| Compound | System | Theory | Remark | Shortest Pt-Pt bond distance [Å] | Longest Pt–Pt bond length [Å] | Surface–adsorbate Pt–C bond length [Å] |
|---|---|---|---|---|---|---|
| clean Pt(111) | surface Pt atom (bonded to 9 Pt, and to C of the adsorbate; 0.3 Å above the adsorbate-free surface's top heavy atom) beside the adsorbed product of the step SiMe3* → SiMe2* + Me* (earlier: SiMe3(NMe2) dissociates at its bond to NMe2), coverage 0.94 × 10¹⁴ cm⁻² | r²SCAN+rVV10 | the program warned about the relaxation's electronic state; the product may have lower forms | 2.72 | 2.97 | 2.05 |